r²SCAN+rVV10 gives HCHO adsorbed at the bare (100) face of cubic TaN, distorted (intact molecule, surface coverage 0.65 nm^-2) (remark: the thin slab distorts; the surface is metastable, as it has a lower form) a net Bader charge on the adsorbate of -1.03 e and a work function change on adsorption of 0.25 eV.